Simulation summary

monoclinic HfO2 (space group P21/c, no. 14), magnesium substituting for hafnium next to yttrium substituting for hafnium, charge 0, spin 1/2, about C1 symmetry, nucleus: O with 1 O at 1.32 Å, 1 Hf at 2.29 Å and 1 Mg at 2.30 Å, with the most spin; HSE06; ¹⁷O principal hyperfine coupling constant (smallest in magnitude) 37.2 MHz; ¹⁷O A-tensor eigenvalue of intermediate magnitude 40.6 MHz; principal component of A(¹⁷O) with the largest absolute value -203 MHz; core-polarisation term of the isotropic ¹⁷O HFCC 66.3 MHz
(101) surface of α-cristobalite SiO2 with 4.9 Q³ silanols/nm², band of the Si-O stretch of OH bonded to Hf and Si (one mode per cell) at the reacting site before the step O-HfCl3* + glycol → O-HfCl2(OCH2CH2OH)* + HCl (earlier: HfCl4 binds at O-H and loses Cl as HCl), 1.6 nm² surface cell; PBEsol (remark: not checked against measurements; less sure, as it couples to atoms that were held); IR band intensity per simulation cell (electric field along the surface normal) 25 km/mol